1. CrCO3 (space group C2/m), double counting: following, kelvin: 600: PBEsol+DMFT at 600 K magnetic ions' share of the states at the poorer edge of the gap by DMFT, taken as 0 if there is no gap or a wide band sets it 69 %, mean lasting moment of the Cr atoms by DMFT 3.9 μB
2. Lu6O7S2 (space group P-3m1): HSE06 with spin-orbit coupling theoretical band gap 4.21 eV